First-principles data

When PbSi5N8 (R-3m) (+4.5% (0001) biaxial strain, out-of-plane dimension fixed) is calculated with GFN1-xTB (tight binding), the elastic strain energy is 57.65 meV atom⁻¹ and the average in-plane stress (tensile positive) is 19.20 GPa.